DFT results

When the etch step (*O)SiF3 + HF(g) + HF(g) → *OH + HF(g) + SiF4(g) (HF breaking the last Si-O back bond, with a second HF as the proton's relay; once the site has reacted with 2 HF) on a-SiO2 (1.4 free OH nm⁻²) (at the silicon atom originally bound to fluorine at 1.56, 1.57 and 1.58 Å and to oxygen at 1.59 Å, with the 1.59 Å bond being cleaved, 1.45 nm² slab model) is calculated with r²SCAN+rVV10 (remark: one patch of a glass that a learned potential made; one site of one small amorphous model; the surface is metastable, as it has a lower form), the highest occupied level of the slab relative to the vacuum level before reaction is -8.30 eV, the LUMO level of the slab before the etch step (E_vac = 0) is -2.38 eV and the change in outward dipole moment per cell from the initial surface to the transition state is 0.09 e Å.